Computed values

ZrGa2 in Cmmm, (110) surface, ending in Ga over Zr by r2SCAN => workfunction 4.33 eV
tetragonal spinel copper(II) chromite, (101) surface plane, top layer Cr, then Cu by r2SCAN => workfunction 2.52 eV
Mg3HfRh4 in P4/mmm, #123, (101) surface plane, top layer 2 Mg, then 2 Rh by r2SCAN => workfunction 3.58 eV
YRhGe2 in Immm, #71, (100) surface plane, top layer YRhGe2, then YRhGe2 by r2SCAN => workfunction 4.28 eV
Na4AuTl in Fmmm, #69, (011) surface plane, top layer Na, then Na and Na by r2SCAN => workfunction 2.44 eV
MgP4 (magnesium tetraphosphide) in P2_1/c, #14, (001) surface plane, top layer a half-occupied layer of P, then Mg by r2SCAN => workfunction 4.67 eV
A15 V3Ga in Pm-3n, (110) surface, ending in 2 Ga over 2 V by r2SCAN => workfunction 4.71 eV
Sc3Zn3O in Fd-3m, #227, (100) surface plane, top layer 4 Sc, then Sc by r2SCAN => workfunction 3.23 eV
GdPdSb in P63mc, (10-10) surface, ending in half a plane of Gd over PdSb by r2SCAN => workfunction 2.28 eV
Hf2Ta2C3 in C2/m, #12, (001) surface plane, top layer Ta, then C by r2SCAN => workfunction 3.89 eV
Mg5Rh2 in P6_3/mmc, #194, (10-10) surface plane, top layer 2 Mg, then Mg by r2SCAN => workfunction 3.38 eV
Heusler LaAg2In, (100) surface plane, top layer 2 Ag, then LaIn by r2SCAN => workfunction 4.05 eV
Pt2Mo-type VNi2, (001) surface plane, top layer Ni, then V by r2SCAN => workfunction 4.92 eV
ScPdGe in P-62m, (0001) surface, ending in Pd3Ge2 over Sc3Ge by r2SCAN => workfunction 4.98 eV
MgPd5As in P4/mmm, #123, (100) surface plane, top layer MgPd2, then Pd3As by r2SCAN => workfunction 4.28 eV
L12 Mn3Ir in Pm-3m, (111) surface, ending in Mn3Ir over Mn3Ir by r2SCAN => workfunction 4.66 eV